1. P on Si's site with added H near the interface of nitrided SiO2 on the polar faces of 4H-SiC, 5.8 Å into the 4H-SiC from interface 1, the Si face, (0001), of 4H-SiC against nitrided SiO2: hybrid DFT (HSE06) (remark: one site in one model; the passivant doesn't stay bonded at the defect; this method missed its lab check) E(+2/0) − E_V in terms of the 4H-SiC valence band edge 1.36 eV